r²SCAN predicts that Mg6Pd2Pt (P-3m1) has an EFG V_zz (Pt) of 1.95 ×10²¹ V/m² and a Pt-site field-gradient asymmetry parameter of 0.00.